First-principles data

[r2SCAN+rVV10 with HSE06 band edges] SnS on MoS2 (remark: this method failed a lab check: barrier for holes): VBM of the bottom layer relative to the top layer = -0.988 eV
[r2SCAN+rVV10 with HSE06 band edges] F-43m GaP(110) on P21/c Pb2O3(100): VBM of the film relative to the substrate = 0.38 eV, CBM of the film relative to the substrate = 0.61 eV